## IrF3 adsorbed on Ir(100)
rev-vdW-DF2 results
shortest bond from adsorbate Ir to surface Ir: 2.68 Å
shortest bond from adsorbate F to surface Ir: 2.14 Å
longest Ir-F bond length within the adsorbate: 2.02 Å